First-principles data

monoclinic zirconia (P2_1/c), Ir_Zr defect, charge +1, spin 1, about C1 symmetry, nucleus: Zr with 7 O at 2.04 to 2.39 Å, 3.37 Å from the atom with the most spin by PBEsol on HSE06 geometries (remark: hardly checked against measurements for such a metal; the ground state is unsure; the isotropic part lacks core polarization) → ⁹¹Zr anisotropic hyperfine coupling constant b (A∥ = a + 2b) -1.23 MHz